- SnPbSi₄CGe₅ [R3]: SG4 (remark: doubtful: it includes the strain energy of another functional's geometry) energy relative to the composition-weighted average of Sn₂Si₄CGe₅ and Pb₂Si₄CGe₅ in their R3 forms 43.49 meV per atom